{"formula": "monoclinic HfO2", "sg": "P2_1/c", "case": "substitutional palladium impurity at the hafnium site (Pd_{Hf}), lowest formation energy configuration for each q", "xc": "HSE06", "remark": "not checked against measurements", "double acceptor level (2−/−) above E_v [eV]": 2.45, "dε(-1/-2)/dP, referenced to the VBM [meV/GPa]": 16, "shift per unit pressure of the (-1/-2) trap depth measured from the conduction band edge, E_C − E_T [meV/GPa]": -15}
{"formula": "TaN", "sg": "P-6m2", "case": "oxygen in an interstitial position (O_{i}), at 1 bar O2, assuming no compound formation", "xc": "r2SCAN+rVV10 on rescaled r2SCAN geometries", "remark": "not checked against measurements", "base-10 logarithm of the solid solubility of oxygen at 100 °C in atoms per matrix atom": -6.7, "base-10 logarithm of the solid solubility of oxygen at 400 °C in atoms per matrix atom": -6.1, "base-10 logarithm of the solid solubility of oxygen at 800 °C in atoms per matrix atom": -5.8}
{"formula": "Rh(CH2CHCH2)3/AlI3/H2 thermal ALD of RhAl (dosed in that order) on Al/Rh-terminated RhAl(110)", "case": "doses: 10 Pa for 2 s then 100 Pa for 10 s then 100 Pa for 10 s, with 5 s purges", "xc": "a mean-field microkinetic model on RPBE//rev-vdW-DF2 (worse than guessing on published processes)", "remark": "this model missed its lab check; the model has no sink for the precursor's carbon, so any that stays limits growth; no growth of RhAl; that may be false, as this functional puts deposition too far uphill", "net areal density of Al atoms added per cycle at 100 °C [atoms/nm²]": 0.00, "net areal density of Rh atoms added per cycle at 100 °C [atoms/nm²]": 0.00, "net areal density of Al atoms added per cycle at 200 °C [atoms/nm²]": 0.00, "net areal density of Rh atoms added per cycle at 200 °C [atoms/nm²]": 0.00, "net areal density of Al atoms added per cycle at 300 °C [atoms/nm²]": 0.00, "net areal density of Rh atoms added per cycle at 300 °C [atoms/nm²]": 0.00}
{"formula": "the gas-phase ligand exchange ScBr3 + SiH2Cl2 → ScBr2Cl + SiH2BrCl", "xc": "ωB97X-D3(BJ)", "reaction entropy ΔS_r (298 K, 1 bar) [J/(mol K)]": 17.3, "zero-point energy difference (products minus reactants) [kJ mol⁻¹]": -0.4}
{"formula": "gas-phase reaction [Ga(OiPr)]2 → 2 Ga(OiPr)", "xc": "ωB97M-V//PBE0-D3(BJ)", "remark": "not checked against measurements", "Δ_dissH(298 K) [kJ mol⁻¹]": 123.3, "ΔG_r at 298 K and 1 bar [kJ mol⁻¹]": 63, "ΔG_r at 500 K and 1 bar [kJ mol⁻¹]": 21, "ΔG_r at 700 K and 1 bar [kJ mol⁻¹]": -20}
{"formula": "reaction RuCp2* → Ru(cyclo[CCHCHCHCH])(Cp)* + H* on Ru(0001)", "xc": "RPBE//rev-vdW-DF2", "remark": "the reactant is unbound in this method, so this means little", "activation energy from the adsorbed reactant [eV]": 0.23}
{"formula": "Tl", "sg": "P63/mmc", "case": "r2SCAN structure", "xc": "PBEsol + Boltzmann transport with a constant relaxation time", "remark": "the same calculation in r2SCAN missed its lab check on Hall coefficients for a constant mean free path", "normal Hall coefficient at 295 K (low field along a, negative for n-type conduction) [×10⁻¹⁰ m³/C]": -1.43, "weak-field ordinary Hall constant at 295 K for a c-axis field (positive if hole-like) [×10⁻¹⁰ m³/C]": -0.958, "295 K ordinary Hall coeff. (low field, avg. over directions, − for electrons, + for holes) [×10⁻¹⁰ m³/C]": -1.27}
{"formula": "α-cristobalite SiO2(101) surface with 4.9 single silanol groups per nm²", "case": "band of the Si-O stretch of OH bonded to Si (mixed with the motion of the slab's own bonds; one mode per cell) at the reacting site after the step O-H* + Hf(OMe)4 → O-Hf(OMe)3* + MeOH, 1.6 nm² per periodic cell", "xc": "PBEsol", "remark": "not checked against measurements; the product may have lower forms", "IR intensity per cell with the field normal to the surface [km/mol]": 71}
{"formula": "gaseous n-C4F9", "case": "name: nonafluorobutyl radical", "xc": "B2GP-PLYP-D3(BJ)//ωB97X-D3(BJ)", "remark": "not checked against measurements", "vertical ionisation energy (VIE) [eV]": 10.31, "vertical electron affinity (VEA) [eV]": 1.01, "vertical photodetachment energy of the anion [eV]": 3.04}
{"formula": "a-Al2O3 (7.2 OH/nm²)", "case": "reaction O-H* + WF6 → O-WF5* + HF at a full inhibitor layer of acetic acid (bound by AcOH + OH* → C2H3O2* + H2O; 5.4 per nm²), in-plane cell area 1.11 nm²", "xc": "HSE06-D3(BJ)//r2SCAN+rVV10", "remark": "not checked against measurements; one patch of a glass that a learned potential made; the reference layer relaxed to a lower form; the slab has a lower form", "overall energy change of reaction from isolated reactants to isolated products [eV]": 1.22}
{"formula": "cluster of 2 Al atoms on freestanding single-layer MoS2 with one S vacancy per 16 top-layer S sites", "case": "minimum-energy configuration found, non-reacted with the surface", "xc": "r2SCAN+rVV10", "remark": "this method missed its lab check; the flat form isn't level", "per-atom energy with the bulk metal as zero [eV]": 0.63, "E_b/n relative to isolated gas-phase atoms (positive = bound) [eV]": 3.11}
{"formula": "Al", "sg": "Fm-3m", "case": "cleavage through a sheet of S on Al sites in the (111) plane, 3.63 S per nm² or 1 per 4 primitive cells of the plane, neutral cell, cut between atomic planes 2.30 Å apart", "xc": "r2SCAN", "decohesion stress at 0.25 Å opening without atomic relaxation [GPa]": 6.93, "decohesion stress at 0.45 Å opening without atomic relaxation [GPa]": 8.46, "decohesion stress at 0.49 Å opening without atomic relaxation [GPa]": 8.49, "decohesion stress at 0.65 Å opening without atomic relaxation [GPa]": 8.11, "decohesion stress at 0.9 Å opening without atomic relaxation [GPa]": 6.90, "decohesion stress at 1.4 Å opening without atomic relaxation [GPa]": 4.26}
{"formula": "dissociation of Zr(NH2)4⁺ into Zr(NH2)3⁺ and NH2 in the gas phase", "xc": "ωB97M-V//ωB97X-D3(BJ)", "remark": "not checked against measurements", "0 K dissociation energy [eV]": 1.85}
{"formula": "Sc-doped polar orthorhombic HfO2 (Pca2₁) with Sc on 6.25% of cation sites and charge-compensating vacancies on 1.56% of O sites", "case": "ε_biax = -3%, (111) film, one Hf30Sc2O63 SQS, monodomain, axes: 1 long, 3 along P (P = 0 in fluorite)", "xc": "r2SCAN", "remark": "not checked against measurements", "piezoelectric tensor element e33 [C/m²]": -1.58, "piezoelectric tensor element e31 [C/m²]": -0.93, "piezoelectric tensor element e32 [C/m²]": -1.48, "piezoelectric tensor element e15 [C/m²]": -0.09, "piezoelectric tensor element e24 [C/m²]": 0.72}
{"formula": "nitrogen vacancy near the Si4O5N2/Si(001) interface", "case": "within a-Si4O5N2, 1.0 Å beyond interface 2, first shell of 3 Si", "xc": "r2SCAN", "remark": "one site in one model; shallow levels aren't counted; the defect moves or rebonds away from this site", "stable charge state at the Si VBM [e]": 1, "stable charge q with the Fermi energy at the bottom of the Si conduction band [e]": 0.00}
{"formula": "2nd TS of Ge-O scission in GeO2 wet etching (etchant HF, water solvent, cluster model Ge(OH)F2-OGe(OH)3)", "case": "3 further explicit waters, etchant at 1 mol/L, associative path; at this point: Ge-O forms", "xc": "B3LYP-D4/C-PCM", "Ge-O bond distance (bond to the leaving group) [angstrom]": 1.802, "magnitude of the imaginary wavenumber [cm⁻¹]": 62, "r(Ge–O, forming) [angstrom]": 3.107, "attack angle relative to the bond to the leaving group [deg]": 72}